Calculated properties

With diffusion Monte Carlo on cohesion (with LDA's fixed nodes), we obtain for monoclinic MgBa2O3 in C2/c, no. 15 a cohesive energy E_coh from diffusion quantum Monte Carlo of 5.12 eV per atom. Calculations on cubic SnAu3Cs in Pm-3m, no. 221 with r2SCAN+rVV10 yield an E_form of -0.11 eV per atom. Experiment gives BC2N (cubic) a bulk modulus of 282 GPa. Calculations on rhombohedral BC2N in R3m, no. 160 with r2SCAN meta-GGA yield a bulk modulus B0 of 408 GPa. Calculations on PdSnGe in Pmn21 with DFT (PBEsol) yield an average volume per atom of 19.7 A^3/atom.